Computed values

orthorhombic K2Ag3Au7 (space group Imm2, orthorhombic) | DFT (r2SCAN) | theoretical bandgap 0.00 eV
rhombohedral K2BiNbO6 (space group R-3, rhombohedral) | hybrid DFT (HSE06) | theoretical bandgap 3.25 eV
cubic Ga4Si3P3N13 (space group P-43n, cubic) | hybrid DFT (HSE06) | theoretical bandgap 4.33 eV
cubic Ba2Si2Te (space group Fd-3m, cubic) | hybrid DFT (HSE06) | theoretical bandgap 1.45 eV
orthorhombic Ga(NH2)F2 (space group P212121, orthorhombic) | hybrid DFT (HSE06) | theoretical bandgap 5.84 eV
triclinic Ca3Ni2V(P2O7)3 (space group P-1, triclinic) | r2SCAN+U | theoretical bandgap 1.48 eV
tetragonal DyRu2Ge2 (space group I4/mmm, tetragonal) | DFT (r2SCAN) (remark: 4f levels left out) | theoretical bandgap 0.00 eV
triclinic LiCa7Mg16F48 (space group P1, triclinic) | r2SCAN0 | theoretical bandgap 4.68 eV